DFT results

With scalar-relativistic MP2, we obtain for an isolated pair of neutral Br and La atoms (lowest electronic state found, relative to the separate atoms) (remark: not checked against measurements) an interaction energy (0.4 Å apart) of 5303.9 eV, an interaction energy (0.45 Å apart) of 3759.0 eV, an interaction energy (0.5 Å apart) of 2762.4 eV, an interaction energy (0.7 Å apart) of 954.1 eV, an interaction energy (0.8 Å apart) of 575.4 eV and an interaction energy (0.9 Å apart) of 365.4 eV.